Simulation summary

HfPd<sub>3</sub>Al<sub>2</sub> intermetallic (#164)
functional: r2SCAN meta-GGA
Hf 5d orbital occupancy per atom: 2.9
centre of gravity of the occupied Hf 5d states with respect to the Fermi energy: -3.31 eV
Pd 4d orbital occupancy per atom: 9.3
centre of gravity of the occupied Pd 4d states with respect to the Fermi energy: -4.08 eV
Al 3p orbital occupancy per atom: 2.3
centre of gravity of the occupied Al 3p states with respect to the Fermi energy: -3.75 eV

iron vanadium oxide FeVO<sub>3</sub> (#14)
functional: r2SCAN+U
E<sub>form</sub>: -2.08 eV/atom

Ba<sub>2</sub>Mg<sub>4</sub>Ga<sub>3</sub>Al intermetallic (#115)
functional: r2SCAN meta-GGA
reflectivity at 450 nm: 51 %
reflectivity at 550 nm: 50 %
reflectivity at 633 nm: 48 %
reflectivity at 650 nm: 47 %

cesium lithium gadolinium oxide CsLiGd<sub>2</sub>O<sub>4</sub> (#63)
functional: r2SCAN shifted to the HSE06 gap
n<sub>a</sub>(589 nm): 1.98
refractive index along the b axis at 589 nm: 1.95
refractive index for 589 nm light polarised parallel to the c-axis: 1.96

BaLa<sub>7</sub>Mg<sub>5</sub>Nb<sub>3</sub>O<sub>24</sub> (#8)
functional: r2SCAN shifted to the HSE06 gap
long-wavelength refractive index: 2.09
high-frequency relative permittivity: 4.37
index of refraction n for 589 nm light: 2.14
static electronic birefringence: 0.044
birefringence at 589 nm: 0.046
Abbe value: 32

barium rhodium hydride Ba<sub>2</sub>RhH<sub>5</sub> (#107)
functional: r2SCAN meta-GGA
hole effective mass in the ab plane: 1.7 m_0
m<sub>h</sub>* (∥ c): 7.6 m_0

AcAg<sub>2</sub>BSe<sub>4</sub> (#23)
functional: r2SCAN meta-GGA
electron effective mass m*: 0.49 m_0

CoSn(BO<sub>3</sub>)<sub>2</sub> (#148)
functional: r2SCAN+U
in-plane (ab) electron effective mass: 0.73 m_0
m<sub>e</sub>* along c: 1.5 m_0

MnGeOS (#61)
functional: r2SCAN meta-GGA
O 2p orbital occupancy per atom: 5.0
VBM-referenced center of mass of the occupied O 2p partial DOS: -4.95 eV
S 3p orbital occupancy per atom: 4.8
VBM-referenced center of mass of the occupied S 3p partial DOS: -3.59 eV

scandium tin telluride Sc<sub>10</sub>Sn<sub>3</sub>Te<sub>3</sub> (#189)
functional: r2SCAN meta-GGA
net spin moment μ<sub>S</sub> from a spin-orbit calculation: 3.31 μB per formula unit

LuIn<sub>3</sub> intermetallic (#221)
functional: r2SCAN meta-GGA
ratio of absorption cross-section to particle volume for a small sphere suspended in water at wavelengths of 400 to 700 nm: 12 μm²/μm³
ratio of absorption cross-section to particle volume for a small sphere suspended in water at wavelengths of 700 to 1350 nm: 3.3 μm²/μm³

Nb<sub>2</sub>FeNi<sub>9</sub> intermetallic (#123)
functional: r2SCAN meta-GGA
Fe atomic magnetic moment μ(Fe): 3.28 μ_B

SrCaSiS<sub>4</sub> (#11)
functional: r2SCAN meta-GGA
mean Bader charge on strontium atoms: 1.59 e
mean Bader charge on calcium atoms: 1.55 e
mean Bader charge on silicon atoms: 2.72 e
mean Bader charge on sulfur atoms: -1.47 e

C<sub>10</sub>H<sub>8</sub>Cl<sub>2</sub>HgN<sub>2</sub>S<sub>2</sub> (#15)
functional: r2SCAN+rVV10
V/N: 13.6 A^3/atom

sodium bismuth magnesium sulfide NaBiMgS<sub>3</sub> (#11)
functional: r2SCAN shifted to the HSE06 gap + SOC
index of refraction at 589 nm along a principal axis tilted 22° from a: 3.21
refractive index along the b axis at 589 nm: 3.59
principal refractive index at 589 nm (axis inclined 22° to c): 3.72

ScCrRh<sub>14</sub> intermetallic (#123)
functional: r2SCAN meta-GGA
net magnetization: 0.00 Bohr magnetons per atom